Simulation summary

Formula, Symmetry, Case, Method, Remark, Result
ZrO₂ (amorphous), -, "reaction Zr-O + HBr → Zr-Br + H-O of one molecule with one Zr-O bond, at one 2.38 Å bond picked as typical, with the attacked Zr bonded to 6 O, and the leaving O to 4 Zr at angles of 86°, 92° and 92° to the bond, in the product", r²SCAN+rVV10, a learned potential made the glass; other bonds change too; the molecule falls apart with no barrier, Bader charge on the attacked Zr atom 2.59 e; Bader charge on the leaving O atom -1.31 e; net Bader charge on the reacting molecule's Br -0.57 e; q_Bader(transferred H) 0.58 e
solution equilibrium [Pd(H₂O)₄]^2+ + C₁₀H₁₂N₂O₈^4- <=> [Pd(C₁₀H₁₂N₂O₈)]^2- + 4 H₂O (water as solvent), -, "ligand, in any protonation state: ethylenediaminetetraacetate", r²SCAN-D4/SMD//B3LYP-D4 with no outer waters, the same calculation in ωB97M-V/SMD missed its lab check; the method's mean absolute error on like measurements is 10.1 log units, log stability constant (log₁₀ K) at 25 °C 59.0
"dissociation of adsorbed WOF₄ into adsorbed WF₄ and O on W-covered, Si-terminated tetragonal WSi₂(112) (18.5 W nm⁻²)", -, 1.24 nm² cell, harmonic transition-state theory on optB88-vdW//rev-vdW-DF2, "the same calculation in rev-vdW-DF2 missed its lab check on clean surfaces' barriers; an adsorbed state may be short-lived; it may split as it lands; the barrier may be too high, as the path starts above the reactants' lowest state; the surface itself rearranges; the layer is metastable; may be too fast, as any rise to the separated fragments isn't counted; further bonds break past the saddle", log10 of the rate constant of the forward reaction in s⁻¹ at 200 °C 3.4; log10 of the rate constant of the forward reaction in s⁻¹ at 300 °C 5.1; log10 of the rate constant of the forward reaction in s⁻¹ at 400 °C 6.2
HfZrO4, Pc, "La on Zr's site next to Ta on Hf's site, an ordered alloy, in its lowest form at each charge", HSE06 hybrid DFT, not checked against measurements, "V_rel (q = 0) 10.3 Å3; slope of the defect formation energy versus biaxial strain in the (001) plane (tensile positive) for charge state 0 -193 meV/%; strain derivative of the defect formation energy under uniaxial tension along [100], charge state 0 -58 meV/%"